Computed values

We ran r²SCAN on an O vacancy with one H 2.3 Å away (charge 0; as H on metal; the missing O was bonded to 3 Ga; the metals nearest to the vacant site are Ga at 1.8 Å, Ga at 2.0 Å, Ga at 2.2 Å, Ga at 3.1 Å and Zn at 3.4 Å) in amorphous Ga-Zn oxide (Ga:Zn = 5:1) (remark: not checked against measurements; a learned potential made the glass; this form is never the stable one in HSE06) and found that its overall ESR hyperfine broadening from In, Ga and H nuclei (standard deviation σ) is 79.5 mT, its overall ESR hyperfine broadening from In, Ga and H nuclei (standard deviation σ, single dominant nucleus excluded) is 4.6 mT and its spin PR (fraction of the ~170-atom supercell) is 0.031.